DFT results

| formula | case | functional | remark | initial-state In 1s binding-energy shift (relative to its element's mean in the defect-free film) [eV] | initial-state In 1s binding-energy shift (relative to the same atom without the defect) [eV] |
|---|---|---|---|---|---|
| amorphous In-Ga oxide (In:Ga = 3:1) | In atom (bonded to 5 O; 2.83 Å from the defect) at an O vacancy holding one H (charge +1; as H on metal; the missing O was bonded to 3 In; nearest metals In at 2.2 Å, In at 2.5 Å, In at 2.6 Å, In at 2.8 Å and Ga at 3.0 Å) | r2SCAN | not checked against measurements; a learned potential made the glass; without the cell's charged background, about 0.2 eV higher per unit of positive charge; with the core hole its sign may differ | 0.10 | 0.18 |